DFT results

crystal  case  functional  remark  F-F distance at the transition state (a bond that the reaction breaks) [Å]  lower bound on the transition state's imaginary frequency [cm-1]
dimer-reconstructed Si(100)-(2×1) surface with each dimer atom capped by one H  etch step F2(g) → 2 F (together on a further Si), with the surface's Si-Si and Si-H parted, and Si-H formed (the first reaction of F2 near the Si-Si dimer bond of (*Si)2(*SiH)SiF), 1.18 nm² surface cell  r2SCAN+rVV10  the saddle may be that of another motion  1.42  79